O/GaAs(110) (single adatom, bare surface)
functional: r2SCAN+rVV10
remark: the saddle lies beneath the surface
distance to the nearest Ga atom (at the easiest hop's saddle): 1.89 Å
height above the clean surface's outermost atom (at the easiest hop's saddle): -1.80 Å
Bader charge (at the easiest hop's saddle): -1.21 e
magnitude of its Hirshfeld spin moment (at the easiest hop's saddle): 0.08 μB